compound; symmetry; functional; V/N [A^3/atom]
La2Zn2O5; Pnma; r2SCAN; 13.9